r2SCAN+rVV10 with HSE06 band edges predicts that trigonal BaZnO2(10-10)/hexagonal InGaO3(0001) has a valence band offset Ev(film) − Ev(substrate) of 0.66 eV and a conduction band offset Ec(film) − Ec(substrate) of 1.34 eV.